Computed values

Hf3S4Se2, yttrium substituting for hafnium (Y_{Hf}) in a sheet, 1 in 12; TM (remark: doubtful: it includes the strain energy of another functional's geometry); substitution energy 0.15 eV